| Formula | Symmetry | Theory | Electronic contribution to the dielectric constant from r2SCAN | expt. |
|---|---|---|---|---|
| tetragonal AgIn₂AsTe₂ | I4̄m2, No. 119 | r2SCAN | 12.26 | - |
| tetragonal ordered Hg₀.₂Cd₀.₈Te | I4̄, No. 82 | r2SCAN | 8.48 | - |
| monoclinic ordered HfSe₁.₅S₁.₅ | Pm, No. 6 | r2SCAN | 7.69 | - |
| monoclinic In₂Te₂S | Cc, No. 9 | r2SCAN | 7.18 | - |
| rock-salt LiBr | - | r2SCAN | 3.25 | electronic permittivity = 3.17 |
| zinc-blende GaN | F4̄3m, No. 216 | r2SCAN | 5.52 | electronic permittivity = 5.35 (zinc blende, single crystal, 300 K) |
| BaCa2MgSi2O8 | P-3 | r2SCAN | 3.14 | - |
| tetragonal CuIn₃P₂S₂ | P4̄m2, No. 115 | r2SCAN | 9.94 | - |
| Sr4SnN4 | P21/c | r2SCAN | 6.02 | - |
| orthorhombic Ca(N₃)₂ | Fddd, No. 70 | r2SCAN | 3.01 | - |
| tetragonal Hg₂CdZnS₄ | I4̄2m, No. 121 | r2SCAN | 7.24 | - |
| defect chalcopyrite HgAl₂S₄ | - | r2SCAN | 5.26 | - |
| monoclinic Sr₂Al₂SiO₇ | P2₁, No. 4 | r2SCAN | 2.79 | - |
| monoclinic ZnMoO₄ | - | r2SCAN | 5.49 | - |
| Pb2YSbO6 | C2/c | r2SCAN | 5.12 | - |
| MgCdO2 | R-3m | r2SCAN | 4.18 | - |
| trigonal ZrGe₂O₆ | P3̄1m, No. 162 | r2SCAN | 4.26 | - |
| rhombohedral ZnGaAsS | R3m, No. 160 | r2SCAN | 8.02 | - |
| AlGeTe | R-3m | r2SCAN | 8.97 | - |
| Mg2CdZnS4 | Pmn21 | r2SCAN | 4.50 | - |
| Mg4Te3Se | P-4m2 | r2SCAN | 4.83 | - |
| orthorhombic CaLu₂O₄ | Pnma, No. 62 | r2SCAN | 4.00 | - |
| monoclinic Cu₂SiSe₃ | Cc, No. 9 | r2SCAN | 10.24 | - |
| monoclinic CdAlSbS | Cc, No. 9 | r2SCAN | 8.25 | - |